We ran r²SCAN on an O atom (bonded to 2 In and 2 Zn; 3.30 Å from the defect) at an O vacancy (charge +2; the missing O was bonded to 1 In and 3 Zn; nearest metals Zn at 2.1 Å, Zn at 2.1 Å, In at 2.5 Å, Zn at 2.8 Å and In at 3.3 Å) in amorphous InZnO_x (In/Zn = 1/3) (remark: such values missed their lab check; a learned potential made the glass) and found that its ¹⁷O quadrupole coupling constant (C_Q) is -2.41 MHz and its quadrupolar asymmetry parameter ηQ is 0.28. When an O atom (bonded to 4 Zn; 3.11 Å from the defect) at an O vacancy holding one H (charge +1; as H on metal; the missing O was bonded to 2 Ga and 2 Zn; nearest metals Ga at 1.8 Å, Ga at 2.1 Å, Zn at 2.4 Å, Zn at 2.4 Å and Zn at 3.5 Å) in amorphous GaZnO_x (Ga/Zn = 1/1) is calculated with HSE06 on r2SCAN geometries (remark: such values missed their lab check; a learned potential made the glass), the ¹⁷O quadrupole coupling constant (C_Q) is -1.20 MHz. When an O atom (bonded to 4 In; 3.87 Å from the defect) at interstitial H (charge -1; as a hydroxyl; nearest metals Zn at 2.5 Å, Zn at 2.6 Å, In at 2.7 Å, In at 2.7 Å and In at 2.8 Å) in amorphous InZnO_x (In/Zn = 5/1) is calculated with r²SCAN (remark: such values missed their lab check; a learned potential made the glass; it may ionize in a larger cell; metals trap two of the electrons, and in HSE06 such forms are almost never as stable as charge +1), the ¹⁷O quadrupole coupling constant (C_Q) is 1.74 MHz and the quadrupolar asymmetry parameter ηQ is 0.37. We ran LAK on r2SCAN geometries on an O atom (bonded to 1 In and 3 Ga; 3.01 Å from the defect) at interstitial H (charge +1; as a hydroxyl; nearest metals Ga at 2.3 Å, In at 2.6 Å, Ga at 2.7 Å, In at 2.9 Å and In at 2.9 Å) in amorphous InGaO_x (In/Ga = 1/5) (remark: such values missed their lab check; a learned potential made the glass) and found that its ¹⁷O quadrupole coupling constant (C_Q) is 2.63 MHz. When an O atom (bonded to 3 Ga at 1.84 to 1.93 Å) in amorphous Ga2O3 (a-Ga2O3) (pristine structure from quench run 5) is calculated with r²SCAN (remark: such values missed their lab check; a learned potential made the glass), the ¹⁷O quadrupole coupling constant (C_Q) is 6.21 MHz and the quadrupolar asymmetry parameter ηQ is 0.33. We ran LAK on r2SCAN geometries on an O atom (bonded to 1 Ga and 2 Zn; 3.60 Å from the defect) at interstitial H (charge -1; as H on metal; nearest metals Zn at 1.7 Å, Zn at 1.7 Å, Zn at 2.2 Å, Zn at 2.8 Å and Zn at 3.4 Å) in amorphous GaZnO_x (Ga/Zn = 1/5) (remark: such values missed their lab check; a learned potential made the glass; usually not the lowest form at this charge) and found that its ¹⁷O quadrupole coupling constant (C_Q) is -4.47 MHz. When an O atom (of a hydroxyl; neighbours Zn at 2.09 Å (which has 5 O), In at 2.20 Å (6 O), In at 2.29 Å (5 O); H at 0.969 Å; 0.97 Å from the defect) at interstitial H (charge -1; as a hydroxyl; nearest metals Zn at 2.5 Å, In at 2.6 Å, In at 2.8 Å, In at 2.9 Å and In at 3.3 Å) in amorphous In-Ga-Zn oxide (In:Ga:Zn = 10:1:1) is calculated with LAK on r2SCAN geometries (remark: such values missed their lab check; a learned potential made the glass; it may ionize in a larger cell; metals trap two of the electrons, and in HSE06 such forms are almost never as stable as charge +1), the ¹⁷O quadrupole coupling constant (C_Q) is -6.93 MHz and the quadrupolar asymmetry parameter ηQ is 0.31. When an O atom (bonded to 1 Ga and 2 Zn; 3.01 Å from the defect) (the lower in coupling of 2 such) at an O vacancy holding one H (charge -1; as H on metal; the missing O was bonded to 1 Ga and 2 Zn; nearest metals Ga at 1.8 Å, Zn at 1.9 Å, Zn at 2.5 Å, Ga at 2.9 Å and Zn at 3.4 Å) in amorphous multicomponent oxide with In, Ga and Zn cations in a mole ratio of 1:3:6 is calculated with LAK on r2SCAN geometries (remark: such values missed their lab check; a learned potential made the glass; it may ionize in a larger cell; metals trap two of the electrons, and in HSE06 such forms are almost never as stable as charge +1), the ¹⁷O quadrupole coupling constant (C_Q) is -3.65 MHz.